Computed values

Crystal & Symmetry & System & Theory & Remark & Isotropic hyperfine parameter a for zirconium-91 [MHz] \\
\hline
monoclinic zirconium oxide & P21/c & N substitutional on O complexed with a Ga substitutional on Zr, charge +1, spin 1/2, on the O site with 3 Zr at a mean 2.09 Å, about C1 symmetry, nucleus: Zr with 7 O at 2.02 to 2.37 Å, 3.29 Å from the atom with the most spin & r²SCAN on HSE06 geometries & this charge is never the stable one; the isotropic part is numerically unsure by about 3 MHz; the isotropic part lacks core polarization; in a test radical the isotropic part was over 25% off the all-electron value & -8.35 \\
hexagonal lanthanum(III) oxide & P-3m1 & Zr substitutional on La, charge 0, spin 1/2, about Cs symmetry, nucleus: Zr with 5 O at 2.06 to 2.17 Å, part of the defect and with the most spin & DD-PBE0 on HSE06 geometries & hardly checked against measurements for such a metal; this charge is never the stable one; much of the isotropic part may be the PAW potential's error; the isotropic part is numerically unsure by about 3 MHz; the orbital term is left out, and may be large; the isotropic part lacks core polarization & -38.5 \\
HfZrO4 & Pc & Al on Hf's site next to N on O's site, polar orthorhombic phase, Hf and Zr in alternate (001) planes, charge +1, spin 1/2, on the O site with 2 Hf and 1 Zr at a mean 2.11 Å, about C1 symmetry, nucleus: Zr with 7 O at 2.04 to 2.30 Å, 3.08 Å from the atom with the most spin & r²SCAN on HSE06 geometries & the isotropic part is numerically unsure by about 3 MHz; the isotropic part lacks core polarization; in a test radical the isotropic part was over 25% off the all-electron value & -18.0 \\
zircon (ZrSiO4) & - & vacant O site complexed with a F substitutional on O, charge 0, spin 1/2, about Cs symmetry, nucleus: Zr with 6 O at 2.11 to 2.27 Å and 1 F at 2.28 Å, 3.07 Å from the atom with the most spin & r²SCAN on HSE06 geometries & hardly checked against measurements for such a metal; this charge is never the stable one; much of the isotropic part may be the PAW potential's error; the isotropic part is numerically unsure by about 3 MHz; the orbital term is left out, and may be large; the isotropic part lacks core polarization; in a test radical the isotropic part was over 25% off the all-electron value & -44.9 \\